DFT results

Ti2VAuC (space group #123) | r2SCAN meta-GGA | sizes of spin moments (with spin-orbit coupling, V): 1.10 μB
Ni9Pt2Cu (space group #123) | r2SCAN meta-GGA | magnetisation: 0.63 T | spin polarisation at Fermi level: -72 %
Hf6AuSn (space group #200) | r2SCAN meta-GGA | mean Bader charge (Hf): 0.66 e | mean Bader charge (Au): -2.32 e | mean Bader charge (Sn): -1.62 e
BaMgInSn2 (space group I-4m2) | r2SCAN meta-GGA (remark: metallic, and in good metals electrons carry most of the heat) | bulk over shear modulus: 2.90 | longitudinal sound speed: 3.21 km/s | transverse sound speed: 1.56 km/s | mean sound speed: 1.75 km/s | Debye temperature: 167 K | minimum lattice thermal conductivity: 0.36 W/(m K)
C49 titanium digermanide | r2SCAN meta-GGA | elastic constant (C11): 224 GPa | elastic constant (C12): 60.9 GPa | elastic constant (C13): 80.4 GPa | elastic constant (C22): 171 GPa | elastic constant (C23): 65.4 GPa | elastic constant (C33): 254 GPa
Sr2Ir5B4 (space group #69) | r2SCAN meta-GGA | volume: 14 Å³/atom
C12H18ClNO2 (space group #4) | r2SCAN+rVV10 | mean Bader basin volume (C): 9.5 Å³ | mean Bader basin volume (H): 6.1 Å³ | mean Bader basin volume (O): 16.1 Å³ | mean Bader basin volume (N): 12.7 Å³ | mean Bader basin volume (Cl): 33.3 Å³
Mg16TaAl12 (space group #217) | r2SCAN meta-GGA | interband ε2 (0.5 eV): 169 | interband ε2 (0.75 eV): 106 | interband ε2 (1 eV): 64 | interband ε2 (1.25 eV): 70 | interband ε2 (1.5 eV): 56 | interband ε2 (2 eV): 33